DFT results

compound	symmetry	case	method	result
orthorhombic NiAu2CuSn2	Immm	[001] axis strained uniaxially by +0.75%	r²SCAN	density of states within about 0.2 eV of the Fermi energy 0.408 states/eV per atom; energy difference ΔE with respect to the unstrained lattice 0.349 meV/atom; uniaxial stress (+ tensile, − compressive) 0.884 GPa
cubic IrPt7	Fm-3m	-	optB86b-vdW	density of states within about 0.2 eV of the Fermi energy 1.751 states/eV per atom
TaO	P4/nmm	-1.2% uniaxial strain along [001]	GGA-PBEsol	density of states within about 0.2 eV of the Fermi energy 0.589 states/eV per atom; ⟨v_F⟩ 4.391 10⁵ m/s; energy difference ΔE with respect to the unstrained lattice 1.247 meV/atom; uniaxial stress (+ tensile, − compressive) -3.406 GPa
IrPt	P4/nmm	-	HSE	density of states within about 0.2 eV of the Fermi energy 0.690 states/eV per atom; ⟨v_F⟩ 7.198 10⁵ m/s
trigonal Y2ZrN3	P-3m1	-	HSE12s	density of states within about 0.2 eV of the Fermi energy 0.165 states/eV per atom; VRH shear modulus G 155.1 GPa; VRH Young's modulus 373.5 GPa; c11 413.2 GPa; c12 107.8 GPa; c13 107.5 GPa
tetragonal CaCo2Si2	I4/mmm	-	HSE	density of states within about 0.2 eV of the Fermi energy 0.219 states/eV per atom
tetragonal TaTi2Ru	P4/mmm	-	rev-vdW-DF2	density of states within about 0.2 eV of the Fermi energy 0.914 states/eV per atom; ⟨v_F⟩ 3.966 10⁵ m/s
LaSn2	I41/amd	-	HSE	density of states within about 0.2 eV of the Fermi energy 0.386 states/eV per atom
tetragonal Pt3In	I4/mmm	-	r2SCAN+SOC	density of states within about 0.2 eV of the Fermi energy 0.582 states/eV per atom
MgPdCuSi	F-43m	-	DFT-LDA	density of states within about 0.2 eV of the Fermi energy 0.257 states/eV per atom; ⟨v_F⟩ 9.769 10⁵ m/s
monoclinic ZrWS4	Cm	-	r2SCAN+D3(BJ)-ATM	density of states within about 0.2 eV of the Fermi energy 0.441 states/eV per atom
tetragonal LuTi2Ga4	I4/mmm	uniaxial ε_[001] = +3.6%, ε_⊥ = 0	HSE12+SOC	density of states within about 0.2 eV of the Fermi energy 0.438 states/eV per atom; energy difference ΔE with respect to the unstrained lattice 11.42 meV/atom; uniaxial stress (+ tensile, − compressive) 5.603 GPa
hexagonal Ti2Si	P-62m	-	optB88-vdW	density of states within about 0.2 eV of the Fermi energy 0.626 states/eV per atom
monoclinic AgGeSeS2	C2/m	-	HSE06+D3(BJ)	density of states within about 0.2 eV of the Fermi energy 0.407 states/eV per atom
tetragonal Ta3Nb4	I4/mmm	biaxially strained by +0.75% in the (110) plane	r²SCAN	density of states within about 0.2 eV of the Fermi energy 1.431 states/eV per atom; energy difference ΔE with respect to the unstrained lattice 1.288 meV/atom; mean in-plane stress σ_∥ (positive = tensile) 1.245 GPa
orthorhombic VWRhAu	Pmmm	-	HSE	density of states within about 0.2 eV of the Fermi energy 0.496 states/eV per atom; ⟨v_F⟩ 5.044 10⁵ m/s; VRH shear modulus G 131.4 GPa; VRH Young's modulus 338.7 GPa; Poisson's ratio (Voigt–Reuss–Hill average) 0.289; isotropic aggregate V_P 5.389 km s⁻¹
Ti4SiO	P2/m	-	rev-vdW-DF2	density of states within about 0.2 eV of the Fermi energy 0.964 states/eV per atom
LuCu2	Fd-3m	on the lattice of LuIr2	WC	density of states within about 0.2 eV of the Fermi energy 0.722 states/eV per atom
LiCu3	Pmm2	on the lattice of PdCu3	revTPSS	density of states within about 0.2 eV of the Fermi energy 0.314 states/eV per atom
hexagonal Ag6InSb	P-6m2	-	DFT-LDA	density of states within about 0.2 eV of the Fermi energy 0.274 states/eV per atom
LaRh2PtB	P4/mmm	-	r²SCAN	density of states within about 0.2 eV of the Fermi energy 0.173 states/eV per atom
TaPt2	I4/mmm	-	DFT-LDA	density of states within about 0.2 eV of the Fermi energy 0.410 states/eV per atom; ⟨v_F⟩ 5.202 10⁵ m/s
moncheite (PtTe2)	-	[11-20] axis strained uniaxially by +1%	optB86b-vdW	density of states within about 0.2 eV of the Fermi energy 0.428 states/eV per atom; ⟨v_F⟩ 5.670 10⁵ m/s; energy difference ΔE with respect to the unstrained lattice 0.768 meV/atom; uniaxial stress (+ tensile, − compressive) 1.076 GPa
cubic Zn2Si	Fm-3m	biaxially strained by +2% in the (001) plane	r²SCAN	density of states within about 0.2 eV of the Fermi energy 0.195 states/eV per atom; ⟨v_F⟩ 10.01 10⁵ m/s; energy difference ΔE with respect to the unstrained lattice 3.568 meV/atom; mean in-plane stress σ_∥ (positive = tensile) 1.670 GPa
Co2N	Pnnm	-	vdW-DF-C09	density of states within about 0.2 eV of the Fermi energy 0.928 states/eV per atom
orthorhombic Y2AlSi2	Immm	(001) biaxial strain, ε_∥ = +1%, ε_⊥ = 0	LDA (VWN)	density of states within about 0.2 eV of the Fermi energy 0.507 states/eV per atom
tetragonal TaPt	P4/nmm	-	r²SCAN	density of states within about 0.2 eV of the Fermi energy 0.426 states/eV per atom; ⟨v_F⟩ 6.003 10⁵ m/s
TiZrPbSe6	R3	-	r²SCAN	density of states within about 0.2 eV of the Fermi energy 0.642 states/eV per atom
VIrGa	I4mm	-	r2SCAN+rVV10	density of states within about 0.2 eV of the Fermi energy 0.702 states/eV per atom; ⟨v_F⟩ 3.250 10⁵ m/s; Drude plasma energy ħω_p averaged over directions 4.295 eV; Drude plasma frequency for light polarized in the basal plane 3.667 eV; intraband plasma frequency ω_p (E ∥ c) 5.334 eV; directionally averaged resistivity–mean free path product 10.92 10⁻¹⁶ Ω m²
BaNi3Li2	P6/mmm	-	r²SCAN	density of states within about 0.2 eV of the Fermi energy 0.438 states/eV per atom; Drude plasma energy ħω_p averaged over directions 3.162 eV; Drude plasma frequency for light polarized in the basal plane 3.476 eV; intraband plasma frequency ω_p (E ∥ c) 2.413 eV; directionally averaged resistivity–mean free path product 19.24 10⁻¹⁶ Ω m²; in-plane ρλ product 15.69 10⁻¹⁶ Ω m²
monoclinic ZrTiV2N2	Pm	-	rSCAN	density of states within about 0.2 eV of the Fermi energy 0.495 states/eV per atom
tetragonal CaN2	I4/mmm	-	GGA-PBEsol	density of states within about 0.2 eV of the Fermi energy 0.431 states/eV per atom; ⟨v_F⟩ 5.654 10⁵ m/s; VRH shear modulus G 43.62 GPa; VRH Young's modulus 113.0 GPa; c11 125.1 GPa; c12 71.92 GPa